{"formula": "tetragonal (P42/nmc) phase of HfO₂ with cation-site Gd on 12.5% of cation sites and anion-site F on 6.25% of anion sites", "case": "0 GPa, Hf₂₈Gd₄O₆₀F₄ quasirandom supercell, single configuration", "xc": "r2SCAN+rVV10", "remark": "the tetragonal cell is distorted, and is tetragonal only on average", "effective coordination number of Gd": 7.5, "mean bond length of Gd [Å]": 2.329, "effective coordination number of Hf": 6.6, "mean bond length of Hf [Å]": 2.133, "effective coordination number of O": 3.3, "mean bond length of O [Å]": 2.147}
{"formula": "reaction ZrCp2Cl2* + AlI2* → ZrCp2Cl* + AlClI2* on Al-terminated D023-ZrAl3(110)", "xc": "optB88-vdW//rev-vdW-DF2", "remark": "the same calculation in rev-vdW-DF2 missed its lab check; a lower minimum lies just before the saddle; the top lies below the separated reactants or products", "activation barrier from the separately adsorbed reactants [eV]": -0.14}
{"formula": "α-Ga2O3 (R-3c) with Nb on 3.12% of the Ga sites (1.3×10²¹ cm⁻³)", "case": "periodic array of neutral dopants, at the undoped r2SCAN lattice, no spin-orbit coupling", "xc": "HSE06 on r2SCAN geometries", "remark": "not checked against measurements", "mean energy of the majority-spin Nb d level in the conduction band (above the valence band edge) [eV]": 6.37, "bottom of the majority-spin Nb d level in the conduction band (above the valence band edge) [eV]": 6.34, "top of the majority-spin Nb d level in the conduction band (above the valence band edge) [eV]": 6.38, "filling of the majority-spin Nb d level in the conduction band [%]": 0.0, "share on Nb of the majority-spin Nb d level in the conduction band [%]": 79}
{"formula": "one gallium atom on free-standing monolayer 1H-MoTe₂ with oxygen in place of one tellurium of the upper face", "case": "relaxed adsorption configuration, approached from below", "xc": "r2SCAN+rVV10", "Bader charge of Ga [e]": 0.45, "Hirshfeld moment of Ga [μB]": 0.00, "net spin moment [μB]": 1, "shortest Ga-Te distance [Å]": 2.89}
{"formula": "orthorhombic Si₂CN₄", "sg": "Aea2", "case": "C-site vanadium", "xc": "G0W0@r2SCAN + r2SCAN relaxation energies", "remark": "less sure for a partly filled d or f shell; an unsure finite-size correction; the carriers may be the host's own; a charge may not be stable; the host's gap may be too narrow; not converged with the cell's size; not checked against measurements", "transition level above valence band (-2/-3) [eV]": 5.72}
{"formula": "α-cristobalite SiO₂(101) surface with 4.9 single silanol groups per nm²", "case": "gain peak (mostly the bend of OH bonded to Hf and Si) in the infrared difference spectrum (after less before, reacting groups only, field normal to the surface, 20 cm-1 line width) of the step O-SiMe3* + HfCl4 → O-HfCl3* + SiMe3Cl (earlier: SiMe3(NMe2) binds at O-H and loses NMe2 as HNMe2), 1.6 nm² supercell", "xc": "r2SCAN+rVV10", "remark": "such values missed their lab check in r2SCAN+rVV10; the product may have lower forms", "harmonic wavenumber [cm-1]": 1141}
{"formula": "gas-phase dissociative ionization e⁻ + ScH(OiPr)2 → Sc(OiPr)2 + H⁺ + 2 e⁻", "xc": "r2SCAN-D4//ωB97X-D3(BJ)", "remark": "not checked against measurements", "thermochemical threshold energy at 0 K [eV]": 16.55}
{"formula": "reaction Ni(iPr-amd)2(g) + Si2H6(g) → NiSi2(s) + 6 C2H2(g) + 4 HCN(g) + 12 H2(g)", "case": "iPr-amd: N,N'-diisopropylacetamidinate", "xc": "optB88-vdW//rev-vdW-DF2", "remark": "this method missed its lab check, putting depositions too far uphill", "electronic reaction energy [eV]": 23.05, "reaction free energy with each gas at 1 bar (200 °C) [eV]": 6.54, "reaction free energy with each gas at 1 bar (300 °C) [eV]": 3.72, "reaction free energy with each gas at 1 bar (400 °C) [eV]": 0.88}
{"formula": "cubic Y2O3", "sg": "Ia-3", "case": "N on O's site next to a vacancy of Y, charge -1, spin 1/2, on the Y site with 6 O at a mean 2.28 Å, about C1 symmetry, nucleus: N with 1 O at 1.38 Å and 2 Y at 2.41 to 2.55 Å, part of the defect and with the most spin", "xc": "r2SCAN on HSE06 geometries", "remark": "this charge is never the stable one", "quadrupole coupling eQVzz/h of ¹⁴N [MHz]": -6.96, "net spin on the atom (in its Voronoi cell) [electrons]": 0.722}
{"formula": "the aqueous oxidation of the Ge-Si bond of Ge(SiH3)3-SiH3 (a cluster model of SiGe) by H2O2 with NH3", "case": "3 further explicit waters, etchant at 1 mol/L, its parts already together, multistep oxidation", "xc": "LC-ωPBE-D3(BJ)/SMD//B3LYP-D4", "remark": "this method missed its lab check; ωB97M-V's barriers for Ge and SiGe are far above those from measured etch rates", "Gibbs energy barrier at 25 °C (largest rise from the reactants or any minimum reached first) [kJ/mol]": 103.0, "log10 of the Eyring rate per bond in s⁻¹ (25 °C, 1 mol/L of preassociated etchant)": -5.3}
{"formula": "interstitial H inside the layer in free-standing monolayer 1T-ZrSe2", "xc": "r2SCAN+rVV10", "remark": "depends on the cell's size; the same atoms are lower as another defect; not checked against measurements", "formation energy when neutral (from H2 gas) [eV]": 1.37}
{"formula": "amorphous 1:4:1 indium-gallium-zinc oxide", "case": "O atom (neighbours Ga at 1.81 Å (which has 4 O), Ga at 1.82 Å (4 O), Zn at 2.03 Å (5 O)), no defects, quench #3, broadening = 1 eV, energy calibrated to expt. ZnO peak", "xc": "r2SCAN with a full core hole", "remark": "not checked against measurements; a learned potential made the glass", "peak cross-section of the O K-edge absorption (1st of 3 peaks) [Mb]": 1.17, "peak cross-section of the O K-edge absorption (2nd of 3 peaks) [Mb]": 0.71, "peak cross-section of the O K-edge absorption (3rd of 3 peaks) [Mb]": 0.43}
{"formula": "Zn-decorated (0001) Σ7 twist GB in HCP Ru", "case": "substitutional (Ru replaced), solute loading 2.26 atoms per nm²", "xc": "PBEsol + Landauer transport", "remark": "the same calculation in r2SCAN missed its lab check on pure metals' clean boundaries; the solute changed the boundary's structure; may not be converged", "specific resistance added to the clean boundary's [fΩ m²]": 0.226, "specific resistance [fΩ m²]": 0.851, "mean electron reflection probability [%]": 58.8, "Landauer conductance per area [×10¹⁵ S/m²]": 0.6907}
{"formula": "reaction ScCp2Cl(g) + 5/2 SiH2Cl2(g) → ScSi(s) + 3/2 SiCl4(g) + 2 CpH(g) + 3/2 H2(g)", "xc": "CCSD(T) with measured sublimation enthalpies and rev-vdW-DF2's formation energy of the solid", "reaction enthalpy at 298 K [eV]": 1.86}
{"formula": "aqueous-phase silicon–oxygen bond scission by HF₂⁻ in silicon oxynitride modeled as the Si(OH)₃-OSi(NH₂)₃ cluster", "case": "associative pathway, 3 additional explicit waters, etchant concentration 1 mol/L", "xc": "LC-ωPBE-D3(BJ)/SMD//B3LYP-D4", "remark": "this method missed its lab check", "Gibbs energy barrier at 25 °C (largest rise from the reactants or any minimum reached first) [kJ/mol]": 47.4, "log10 of the Eyring rate per bond in s⁻¹ (25 °C, 1 mol/L of etchant)": 4.5}
{"formula": "C-type (bixbyite) In₂O₃(111) without adsorbates", "case": "Si atom (in Cl3Si; bonded to 3 Cl, and to O of the surface) of reacted SiCl4 (split into Cl3Si (on O) and Cl (on In)), at a coverage of 0.56/nm²", "xc": "r2SCAN ΔSCF on r2SCAN+rVV10 geometries", "remark": "its lab check passed, but had no case like this; other products may be lower", "core-level Si 2p3/2 binding energy (from the vacuum level of the adsorbate-free surface, calibrated to one measured line) [eV]": 108.83}